{"formula": "pentavanadium octasulfide (V₅S₈)", "sg": "C2/m", "case": "Au_{S} defect (site 2 of 3), 1-in-16 replacement", "xc": "r2SCAN", "net spin moment of the cell [μB]": 19, "largest spin moment on one atom [μB]": 2.008}
{"formula": "SnGa₈(101)", "sg": "I4/mmm", "case": "t_film = 8.0 Å", "xc": "HSE06", "remark": "doubtful", "density of states within about 0.2 eV of the Fermi level [states/eV per atom]": 0.214}
{"formula": "NiCdRb₂F₆", "sg": "Fm-3m", "case": "In_{Ni} defect, 1-in-4 replacement", "xc": "r2SCAN", "remark": "not the ground state; doubtful: the moment doesn't fit the electron count, so bands are partly filled on this k-mesh", "net spin moment of the cell [μB]": 5.519, "largest spin moment on one atom [μB]": 1.676}
{"formula": "Cu₄Pt₇(010)", "sg": "P-1", "case": "t_film = 4.6 Å", "xc": "vdW-DF-cx", "remark": "doubtful: it includes the strain energy of another functional's geometry", "surface energy [J/m²]": 2.54}
{"formula": "Ba3SrLa4N4Se4", "sg": "P1", "xc": "PET-OMat-S (machine-learned potential)", "transverse speed of sound in a polycrystal [km/s]": 1.893, "elastic Debye temperature [K]": 202.3}
{"formula": "wurtzite magnesium selenide", "sg": "P6₃mc", "case": "Pt_{Mg} defect, 1-in-24 replacement", "xc": "r2SCAN", "net spin moment of the cell [μB]": 2, "largest spin moment on one atom [μB]": 0.959}
{"formula": "β-KP₂SbSe₆", "case": "neutral V_{P} defect (site 2 of 2), simulation box of 40 atoms", "xc": "PBEsol", "remark": "doubtful", "computed widest gap near the Fermi level [eV]": 0.757}
{"formula": "TiS₂I₂", "sg": "P-1", "xc": "vdW-DF-C09", "volume [Å³ per atom]": 27.4}
{"formula": "GaAl5N4P2", "sg": "Cm", "case": "S substituting for P (site 2 of 2), 1 in 8", "xc": "HSE06", "computed widest gap near the Fermi level [eV]": 1.160, "computed gap between filled and empty levels [eV]": 0.000}
{"formula": "CoAl₁₃Nb₁₂", "sg": "Cm", "case": "dopants on nearby sites", "xc": "HSEsol", "remark": "doubtful: it includes the strain energy of another functional's geometry", "interaction energy of the pair (negative for attraction) [eV]": 1.289}
{"formula": "La3YNi14", "sg": "R3m", "xc": "MACE-MPA-0 (machine-learned potential)", "volume [Å³ per atom]": 14.9}
{"formula": "MoNb₂Si₂", "sg": "P4/mbm", "xc": "r2SCAN", "volume [Å³ per atom]": 15.3}
{"formula": "ecandrewsite (zinc metatitanate)", "case": "Ni_{Zn} defect, dopant: Ni, 12.5%", "xc": "HSE06", "computed widest gap near the Fermi level [eV]": 4.600, "computed gap between filled and empty levels [eV]": 4.600, "net spin moment of the cell [μB]": 2, "largest spin moment on one atom [μB]": 1.748, "observed": "undoped ZnTiO3 (R-3): band gap 3.06 eV"}
{"formula": "Nb₂HfCN₂", "sg": "I4mm", "case": "F_{C} defect, 1-in-5 replacement", "xc": "r2SCAN+SOC", "remark": "doubtful: it includes the strain energy of another functional's geometry", "substitution energy [eV]": -1.26}
{"formula": "spinel cadmium indate", "xc": "PBEsol", "formation energy [eV per atom]": -1.50}
{"formula": "IrLa₆Te₂", "sg": "P31m", "case": "neutral V_{Te} defect, simulation box of 27 atoms", "xc": "MVS", "density of states within about 0.4 eV of the Fermi level [states/eV per atom]": 1.099}